Q: What does ωB97M-V//ωB97X-D3(BJ) give for the gas-phase dissociation ICl3⁺ (rearranged) → ICl2 + Cl⁺ (remark: not checked against measurements)?
A: The energy change on dissociation at 0 K is 5.13 eV.

Q: What does ωB97M-V//ωB97X-D3(BJ) give for the gas-phase dissociation W(NH3)⁺ → W + NH3⁺ (remark: not checked against measurements; a ground state's spin is unsure)?
A: The energy change on dissociation at 0 K is 5.21 eV.